Simulation summary

1. Mo replacing one Rh atom at a depth of 0.8 Å in Si-terminated RhSi(011) (MnP structure), axis convention b < a < c: BEEF-vdW on rescaled rev-vdW-DF2 geometries (remark: the same calculation in rev-vdW-DF2 missed its lab check on pure metals) formation energy of substitutional Mo on the Rh site (referenced to the elemental solids) 2.27 eV, segregation energy ΔE_seg referenced to a like site 3.3 Å beneath the surface (negative values favour this site) 0.42 eV
2. I_Ni in NiAl(110) (Al/Ni-terminated, site depth 4.2 Å): RPBE on rescaled rev-vdW-DF2 geometries (remark: the same calculation in rev-vdW-DF2 missed its lab check on pure metals) ΔE_sub for μ(I) = E(HI gas) − ½ E(H2 gas) and μ(Ni) = E(FM solid Ni) 6.39 eV
3. substitutional Sb atom in the top layer of Rh(111): RPBE on rescaled rev-vdW-DF2 geometries (remark: the same calculation in rev-vdW-DF2 missed its lab check on pure metals) ΔE for host + SbH3(g) → host with Sb in place of one Rh + 3/2 H2(g) + Rh(s) -2.80 eV, segregation energy ΔE_seg referenced to a like site 4.3 Å beneath the surface (negative values favour this site) -1.51 eV
4. Cu_Si in NiSi(010) (Ni/Si-terminated, site depth 3.3 Å), axis convention b < a < c: BEEF-vdW on rescaled rev-vdW-DF2 geometries (remark: the same calculation in rev-vdW-DF2 missed its lab check on pure metals) formation energy of substitutional Cu on the Si site (referenced to the elemental solids) 1.08 eV, segregation energy ΔE_seg referenced to a like site 5.0 Å beneath the surface (negative values favour this site) -0.10 eV